First-principles data

crystal, space group, system, functional, remark, result
the gas-phase dissociation IrFCl⁺ → IrCl + F⁺, -, -, ωB97M-V//ωB97X-D3(BJ), not checked against measurements, dissociation energy at 0 K 11.77 eV
the reaction Ni(CO)4(g) + 4 SiH3Cl(g) → NiSi2(s) + 2 SiCl2(g) + 4 CO(g) + 6 H2(g), -, -, RPBE//rev-vdW-DF2, "this method missed its lab check, putting depositions too far uphill", electronic reaction energy 4.26 eV; reaction free energy with each gas at 1 bar (200 °C) -0.34 eV; reaction free energy with each gas at 1 bar (300 °C) -1.19 eV; reaction free energy with each gas at 1 bar (400 °C) -2.05 eV
interstitial Cl atom in the subsurface layers of the Al/Ni-terminated NiAl(110) slab, -, "Cl: 1.4 at./nm², strongest-binding site 2.15–4.3 Å deep", rev-vdW-DF2, -, height of Cl above the clean surface's top atoms -2.58 Å; distance from Cl to the nearest Ni 2.06 Å; distance from Cl to the nearest Al 2.19 Å; Bader charge of Cl -1.03 e
otherwise H-covered Ge(110), -, "reaction GeH3CH3(g) → GeH2CH3* + H* (dissociative adsorption) at two bonded surface atoms (bare Ge and bare Ge), 1.36 nm² cell", rev-vdW-DF2//r²SCAN+rVV10, r2SCAN+rVV10 missed its lab check on barriers, activation barrier (from the adsorbed state) 0.84 eV; transition-state energy (relative to the separated reactants) 0.46 eV; reverse barrier 1.78 eV; overall barrier (largest rise from any state to a later one) 0.84 eV
freestanding (001)-oriented brookite (Pbca) TiO2 film 6 cation layers thick, -, "reference cell for hkl: 9.2 × 5.4 × 5.1 Å, adsorbate loading per face: 3 H2O per 50 Å²", r²SCAN+rVV10, this method missed its lab check, "surface energy (mean of both faces, relative to the crystal and free H2O at 0 K) 0.09 J/m2; energy change from the bare film (per H2O taken up, negative if favorable) -1.366 eV"
toluene adsorbed on α-cristobalite SiO2(101) with 4.9 single silanols per nm², -, "coverage 0.61 per nm², intact", HSE06-D3//r²SCAN+rVV10, the same calculation in r2SCAN+rVV10 missed its lab check, adsorption energy (negative if bound) -0.71 eV
amorphous Al2O3 with 7.2 OH per nm², -, "reaction O-H* + MoCl5 → O-MoCl4* + HCl at a full inhibitor layer of butyl(dimethylamino)dimethylsilane (bound by SiMe2(nBu)(NMe2) + H* → SiC6H15* + C2H7N; 2.7 per nm²), 1.11 nm² cell, gas at 10 Pa", transition-state theory on rev-vdW-DF2//r²SCAN+rVV10, "not checked against measurements; a higher saddle may lie on the way; from a constrained structure, not a true saddle; one patch of a glass that a learned potential made; the slab has a lower form; with estimated vibrations", "log10 of the net rate per site in s⁻¹, ignoring competing reactions (250 °C) -28.0; log10 of the net rate per site in s⁻¹, ignoring competing reactions (400 °C) -22.3; log10 of the net rate per site in s⁻¹, ignoring competing reactions (550 °C) -18.7"
amorphous InZnO_x (In/Zn = 2/1), -, "O atom (bonded to 3 In at 2.10 to 2.16 Å), defect-free, melt-quenched sample 1", r2SCAN, such values missed their lab check; a learned potential made the glass, quadrupole coupling C_Q of ¹⁷O 3.38 MHz; field-gradient asymmetry η 0.65
"Si(100)-(2×1), with one H on each dimer atom", -, "etch step (*Si)2(*SiH)SiH + H2(g) → (*Si)(*SiH)SiH2 + *SiH (H2 breaking the Si-Si back bond), 1.18 nm² cell", rev-vdW-DF2//r²SCAN+rVV10, r2SCAN+rVV10 missed its lab check on barriers, activation barrier (from the adsorbed state) 2.50 eV; transition-state energy (relative to the separated reactants) 2.45 eV; reverse barrier 1.86 eV; overall barrier (largest rise from any state to a later one) 2.50 eV
surface step CH2CH(CH)O* + O* → CH2CH(C)O* + OH* on the (211) face of rhodium, -, -, rev-vdW-DF2, -, C-H distance in the transition state (breaking bond) 1.36 Å; H-O distance in the transition state (forming bond) 1.27 Å; magnitude of the transition state's imaginary frequency (rigid slab) 1539 cm-1; net Bader charge on the adsorbate in the transition state -1.30 e; zero-point correction to the forward barrier -0.14 eV
β-Si3N4, -, "Mg-on-Si substitution (MgSi), energetically preferred configuration in each charge state", r2SCAN, not checked against measurements, "lowest principal value of the elastic dipole (positive if it expands the crystal) (charge -2, Fermi level at the valence band top) 11.5 eV; middle principal value of the elastic dipole (positive if it expands the crystal) (charge -2, Fermi level at the valence band top) 17.7 eV; highest principal value of the elastic dipole (positive if it expands the crystal) (charge -2, Fermi level at the valence band top) 19.6 eV"
bare molybdenum(110), -, "reaction MoO2Cl2 → MoO2Cl* + Cl* at a full inhibitor layer of butylphosphonic acid (bound by BuPO3H2 → PC4H10O3* + ½ H2; 5.9 per nm²), 1.54 nm² surface unit cell, gas-phase pressure of 10 Pa", transition-state theory on r²SCAN+rVV10, "not checked against measurements; from a constrained structure, not a true saddle; its electronic state is in doubt; the adsorbed precursor is ionized, so this holds only at about one per cell; the inhibitors move aside, over an unknown barrier; with estimated vibrations", log10 of the prefactor of the reaction from the adsorbed state in s⁻¹ (400 °C) 11.5; log10 of the rate constant of the reaction from the adsorbed state in s⁻¹ (400 °C) -29.6
two-atom system of uncharged Be and Tc in free space, -, "most stable electronic state found, E = 0 for the dissociated atoms", scalar-relativistic Hartree-Fock, not checked against measurements, interaction energy (0.35 Å apart) 1034.1 eV; interaction energy (0.4 Å apart) 728.4 eV; interaction energy (0.45 Å apart) 525.6 eV; interaction energy (0.5 Å apart) 388.4 eV; interaction energy (0.6 Å apart) 225.6 eV; interaction energy (0.7 Å apart) 137.5 eV
Si2CN4, No. 41, "O-on-N substitution (ON), Wyckoff 8b site, 1-fold coordinated by C, mean neighbour distance 1.21 Å", r2SCAN, -, "distance from the O atom to its nearest neighbour, C (charge +1) 1.21 Å; displacement of the O atom from the lattice site (charge +1) 0.04 Å; distance from the O atom to its nearest neighbour, C (charge 0) 1.33 Å; displacement of the O atom from the lattice site (charge 0) 0.10 Å; distance from the O atom to its nearest neighbour, C (charge -1) 1.38 Å; displacement of the O atom from the lattice site (charge -1) 0.37 Å"
Si–O bond-breaking reaction of the OH⁻ anion with the titanium silicate cluster Si(OH)3-OTi(OH)3 in water, -, "with 3 extra explicit water molecules and 1 M etchant, via an associative route", r²SCAN-D4/SMD//B3LYP-D4, "this method missed its lab check; the metal has fewer neighbors than in many solids, so may react far more easily than its film; the metal may hold too few waters; forms with a further bridge, which can be much lower, were left out", "Gibbs energy barrier at 25 °C (largest rise from the reactants or any minimum reached first) 72.9 kJ/mol; log10 of the Eyring rate per bond in s⁻¹ (25 °C, 1 mol/L of etchant) 0.0"
"aqueous conversion of [Cd(H2O2)(OH)2(H2O)2] (distorted square pyramidal, singlet, ligand bound by 1 OH, protonated at O and coordinated O) to [Cd(HO2)(OH)(H2O)2] (tetrahedral, singlet, ligand bound by 1 O, protonated at O)", -, "balanced by liquid water; ligand, in any protonation state: peroxide", r²SCAN-D4/SMD//B3LYP-D4 with no outer waters, not checked against measurements, standard Gibbs energy change at 25 °C 5.4 kJ/mol